crystal & symmetry & functional & mean distance from Pb to its 4 nearest neighbours [Å] \\
\hline
triclinic SnPbGe$_{2}$Si$_{20}$ & P1 & DFT-PBEsol & 2.579 \\
orthorhombic SnPbSi$_{4}$Ge$_{6}$ & C222 & DFT-PBE & 2.691 \\
BaPbF2ClI & Pm & DFT-PBEsol & 2.555 \\
monoclinic PbSiCSn & Cm & DFT-r2SCAN & 2.983 \\
SnPb3Ge2Si2 & Fmm2 & DFT (LDA) & 2.859 \\
SnPbGeSi & Pmm2 & DFT (LDA) & 2.766 \\